PBEsol gives the band of the antisymmetric B-H stretch of BH2 bonded to two Si (one mode per cell) at the reacting site after the step BH3(g) + H* → BH2* + H2(g) (at a surface Si atom) on H/Si(001)-(2×1) (lateral cell size 2.4 nm²) (remark: not checked against measurements; the product may have lower forms) an out-of-plane IR intensity per cell of 0.0 km/mol.
r2SCAN+rVV10 gives the band of the Si-N stretch of NH2 bonded to Si (mixed with the motion of the slab's own bonds; one mode per cell) at the reacting site before the step N-H* + SiMe3Cl → N-SiMe3* + HCl on β-Si3N4(0001) with 6.0 NH2 and 6.0 NH per nm² (1.5 nm² cell) (remark: not checked against measurements) an out-of-plane IR intensity per cell of 22 km/mol.